tetragonal Sr₅Pb₃F (I4/mcm, No. 140) by r2SCAN meta-GGA => elastic constant C11 60.5 GPa, elastic constant C12 16.3 GPa, elastic constant C13 21.8 GPa, elastic constant C33 46.3 GPa, elastic constant C44 25.4 GPa, elastic constant C66 24.1 GPa